Task: estimate the DFT-PBEsol result for In8Ge3 in C2/m (+1.2% (001) biaxial strain).
Answer: longest distance from In to its first shell of neighbours 3.425 Å and strain normal to the (001) plane -1.053 %

Task: estimate the MACE-MPA-0 (machine-learned potential) result for HfTiAg in P4/mmm.
Answer: lowest optical phonon at the zone centre (negative if imaginary) 61.64 cm⁻¹